Simulation summary

Compound, Space group, System, Method, Remark, Result
CdMn2TiO6, R3, -, PBEsol, -, lowest zone-center optical phonon frequency (negative if imaginary) 115.4 cm^-1
Rb2Pb2S3, C2/m, -, PBEsol, -, direction-averaged hole mass mh (harmonic mean) 0.533 mₑ; Hill shear modulus 6.93 GPa; Young's modulus E in the Hill approximation 18.01 GPa; highest Γ-point phonon frequency of the simulation cell 247.6 cm^-1; ν (Hill average) 0.299; isotropic aggregate VP 2.240 km/s
KAgZn3S3O, Cm, -, HSE06, -, calculated VBM–CBM gap 1.49 eV
MoGaO4, I41md, -, PET-OMat-S (machine-learned potential), -, elastic modulus C44 94.25 GPa; ν (Hill average) 0.301; isotropic aggregate VP 7.420 km/s; vt (polycrystal) 3.960 km/s; Debye temperature from elastic constants 592.6 K
BaInSiH, P3m1, -, PBEsol, -, formation energy -0.40 eV atom⁻¹
WMoRhAl9, P312, -, PBEsol, -, electronic DOS in a window of about ±0.4 eV centered on the Fermi energy 0.352 states/eV per atom; Hill shear modulus 80.47 GPa; Young's modulus E in the Hill approximation 203.4 GPa; elastic modulus C11 234.5 GPa; elastic modulus C12 101.3 GPa; elastic modulus C13 87.94 GPa
La4O4TeS, Cmmm, -, PET-OMAD-S (machine-learned potential), -, Hill shear modulus 31.40 GPa; Young's modulus E in the Hill approximation 80.79 GPa; highest Γ-point phonon frequency of the simulation cell 516.9 cm^-1; ΔE_mix vs. I4/mmm La2O2Te and I4/mmm La2O2S 9.703 meV per atom; ν (Hill average) 0.286; isotropic aggregate VP 4.060 km/s
W2B, I4/mcm, "+4.5% uniaxial strain along [100], other dimensions held", PBEsol, -, electronic DOS in a window of about ±0.2 eV centered on the Fermi energy 0.598 states/eV per atom; total energy per atom referenced to zero strain 39.87 meV per atom; uniaxial tensile stress (negative in compression) 21.84 GPa
PbSnSSe, P2/m, biaxially strained by +1.6% in the (010) plane, r2SCAN, without LO-TO splitting, highest optical phonon frequency at Γ 202 cm^-1
Sr2MnSnO6, I4/m, "+2.4% biaxial strain in (001), no Poisson relaxation", WC, -, net spin moment 0.30 μB/atom
TaNbN, P31m, -, r2SCAN, -, e-ph resistivity at room temperature (I ∥ ab) 43.45 micro-ohm cm; phonon resistivity ρph parallel to c at room temperature 24.09 micro-ohm cm; electron-phonon coupling constant λ 0.441; electronic mean free path ℓ at room temperature 5.135 nm
TaW2Mo5, I4/mmm, -, r2SCAN+SOC, -, V/N 16.0 Å³/atom